* lead in place of an palladium atom in amorphous Pd₇₈Cu₆Si₁₆, mean across local environments, one per site: PBEsol on r2SCAN geometries (remark: the same calculation in r2SCAN missed its lab check; a learned potential made the glass; only 1 site gave a value; sites were chosen for an easy hop of the host's atom) activation energy of the vacancy hop relative to Pd's own (barrier difference less binding) -0.26 eV